Computed values

Compound	Space group	System	Method	Remark	Result
cubic AlRu	Pm-3m, no. 221	step along [011] on the Al-terminated (100) surface, unreconstructed, one layer high, from the vicinal (6 -1 1) surface with terraces 12.6 Å wide, third lowest-energy edge termination in PBEsol at midway chemical potentials, whose least coordinated atom is Al with 7 neighbours, with 1 fewer Al atom per period than the crystal and its terraces would have	r2SCAN+rVV10 on rescaled PBEsol geometries	this method missed its lab check; run without spin, though a magnetic state lies lower	step formation energy per period (chemical potentials midway between the pure elements' limits) 2362 meV; step formation energy per length (chemical potentials midway between the pure elements' limits) 560.4 meV/Å; step formation energy per period (Ru-rich, at pure Ru's chemical potential) 1662 meV; step formation energy per period (Al-rich, at pure Al's chemical potential) 3062 meV
gas-phase fragmentation of MoH(CO)2⁺ to H⁺ and neutral Mo(CO)2	-	-	ωB97M-V//ωB97X-D3(BJ)	not checked against measurements; a ground state's spin is unsure	dissociation energy at 0 K 9.02 eV
Ge-Te bond breaking by H2O in the water-solvated GeH2(OH)-TeGeH3 cluster model of GeTe	-	direct pathway with no adduct intermediate, in pure water, 3 extra water molecules treated explicitly	ωB97M-V/C-PCM//B3LYP-D4	this method missed its lab check	Gibbs energy barrier at 25 °C (largest rise from the reactants or any minimum reached first) 70.4 kJ/mol; log10 of the Eyring rate per bond in s⁻¹ (25 °C, in pure water) 0.5
non-crystalline In–Ga–Zn oxide with [In]:[Ga]:[Zn] = 3:1:1	-	Ga atom (bonded to 4 O; 2.58 Å from the defect) at interstitial H (charge -1; as H on metal; nearest metals In at 1.8 Å, In at 2.2 Å, Ga at 2.6 Å, In at 2.8 Å and In at 3.4 Å)	LAK on r2SCAN geometries	such values missed their lab check; a learned potential made the glass; usually not the lowest form at this charge; includes a lasting rearrangement of the glass	quadrupole coupling C_Q of ⁷¹Ga 15.6 MHz
GaN	P63mc	Si on N's site at the I1 stacking fault on (0001), charge -1	HSE06 on r2SCAN geometries	not checked against measurements	segregation energy (on the site nearest the fault plane, negative if bound, from the side of the polar fault on which the guest's energy is lower) -0.081 eV
amorphous In-Ga-Zn oxide (In:Ga:Zn = 1:3:6)	-	O atom (bonded to 1 In and 2 Ga; 3.32 Å from the defect) at interstitial H (charge +1; as a hydroxyl; nearest metals Ga at 2.3 Å, Zn at 2.5 Å, In at 2.6 Å, In at 2.9 Å and Ga at 2.9 Å)	LAK on r2SCAN geometries	such values missed their lab check; a learned potential made the glass	quadrupole coupling C_Q of ¹⁷O 4.79 MHz
orthorhombic Pca2_1 HfO2 with Al and Si on 6.25% and 3.12% of the cation sites and compensating V_O on 1.56% of the O sites	-	no applied stress, Hf29Al2SiO63 quasirandom supercell (one configuration), homogeneous reversal via polar-spacer layer interchange	r2SCAN+rVV10	the band's highest image may be no saddle	volume per cation site (at the transition state) 33.68 Å³; calculated band gap (at the transition state) 4.31 eV
gas-phase dissociation Al(allyl)⁺ (rearranged) → Al + allyl⁺	-	-	ωB97M-V//ωB97X-D3(BJ)	not checked against measurements	dissociation energy at 0 K 3.25 eV
NaCl-type GaN with Er substituting 50% of the cations	-	fully relaxed Ga24Er24N48 supercell, one special quasi-random structure	LDA	the same calculation in r2SCAN+rVV10 missed its lab check	energy relative to the wurtzite phase 211.7 meV per formula unit
tetragonal As2KRh2	I4/mmm, no. 139	r²SCAN geometry	r2SCAN + Boltzmann transport with a constant mean free path	this method missed its lab check; so anisotropic that a polycrystal's value can lie far from the mean	ordinary weak-field Hall coefficient at 295 K (negative if electron-like) (field along a) -7.32 ×10⁻¹⁰ m³/C; ordinary weak-field Hall coefficient at 295 K (negative if electron-like) (field along c) -8.15 ×10⁻¹⁰ m³/C; ordinary weak-field Hall coefficient at 295 K (negative if electron-like) (averaged over directions) -7.60 ×10⁻¹⁰ m³/C
the second transition state in the aqueous cleavage of the Si-O bond of Si(OH)3-OB(OH)3⁻ (a cluster model of borosilicate glass) by water (helped by H3PO4)	-	3 further explicit waters, etchant at 1 mol/L, associative path; at this point: 2 H transfers	ωB97M-V/SMD//B3LYP-D4	-	Si-O Wiberg bond order (bond to the leaving group) 0.35; intrinsic atomic orbital charge on the central Si 1.87 e; intrinsic atomic orbital charge on the leaving O -0.74 e
an adlayer of atomic Si on Si-terminated CoSi2(111)	-	1.12 nm² cell	RPBE//rev-vdW-DF2	not checked against measurements	mean formation energy per adsorbate (0.9 per nm², against SiH4(g) and H2(g)) -0.16 eV; mean formation energy per adsorbate (16.1 per nm², against SiH4(g) and H2(g)) -0.09 eV; mean formation energy per adsorbate (21.5 per nm², against SiH4(g) and H2(g)) 0.37 eV
gas-phase reaction [FeI2]2 → 2 FeI2	-	-	a collision-limit estimate on r2SCAN-D4//PBE0-D3(BJ)	not checked against measurements; a ground state's spin is unsure	log10 of an upper bound on the high-pressure rate constant in s⁻¹ (200 °C) -1.1; log10 of an upper bound on the high-pressure rate constant in s⁻¹ (300 °C) 2.3; log10 of an upper bound on the high-pressure rate constant in s⁻¹ (400 °C) 4.8
polar orthorhombic (Pca21) ZrO2 with Y on 6.25% of the cation sites, Ga on 6.25% of the cation sites and compensating vacancies on 3.12% of the O sites	-	stress-free, one quasi-random Zr28Y2Ga2O62 cell, uniform polarization reversal with oxygen crossing the cation planes, through Pbcm	r²SCAN	the same calculation in r2SCAN+rVV10 missed its lab check; real films switch at far lower fields	intrinsic coercive field from the path's steepest slope (forward) 14.8 MV/cm; intrinsic coercive field from the path's steepest slope (backward) 11.8 MV/cm
wurtzite ZnO with Mg on 33.3% of the cation sites	-	(0001) film at +3% biaxial strain, one quasi-random Zn32Mg16O48 cell, uniform polarization reversal through the layered hexagonal structure	PBEsol	the same calculation in r2SCAN+rVV10 missed its lab check; real films switch at far lower fields	intrinsic coercive field from the path's steepest slope (forward) 9.7 MV/cm; intrinsic coercive field from the path's steepest slope (backward) 9.7 MV/cm
non-crystalline In–Ga–Zn oxide with [In]:[Ga]:[Zn] = 2:1:1	-	Zn atom (bonded to 4 O; 3.10 Å from the defect) at interstitial H (charge -1; as H on metal; nearest metals In at 1.8 Å, In at 2.3 Å, Zn at 2.4 Å, Zn at 3.0 Å and Zn at 3.1 Å)	r²SCAN	such values missed their lab check; a learned potential made the glass; usually not the lowest form at this charge	quadrupole coupling C_Q of ⁶⁷Zn 20.6 MHz; field-gradient asymmetry η 0.55